Simulation summary

crystal; space group; case; method; remark; result
Sc3Zn2In; P4/mmm; -; PET-OMat-S (machine-learned potential); -; "shear modulus (Hill average) 37.62 GPa; Young's modulus (Hill average) 95.93 GPa; elastic constant C11 96.06 GPa; elastic constant C12 55.50 GPa; elastic constant C13 61.60 GPa; elastic constant C33 90.16 GPa"
ScMnAsO; P4/nmm; Hf replacing Sc, substituted fraction x = 1/8; DFT-PBEsol; doubtful; substitution energy 0.55 eV